Q: What does DFT (r2SCAN) give for antisite Ga on the N sublattice (Ga(N)) in wurtzite gallium(III) nitride (spin state with total moment 1 μB for defect charge -1 and 0 μB for defect charge -2) (remark: one charge would lose its carrier to a band; such energies were too low in their lab check)?
A: The vertical excitation energy from the defect level to the CBM, initial charge state -2 is 0.23 eV and the vertical transition energy for radiative hole capture, initial charge state -2 is 2.13 eV.

Task: estimate the hybrid DFT (HSE06) result for C substituting for O (C(O)) in alpha-quartz silicon dioxide (spin state with total moment 1 μB for defect charge -1 and 0 μB for defect charge -2) (remark: such energies were too low in their lab check).
Answer: vertical excitation energy from the defect level to the CBM, initial charge state -2 3.89 eV and vertical transition energy for radiative hole capture, initial charge state -2 3.93 eV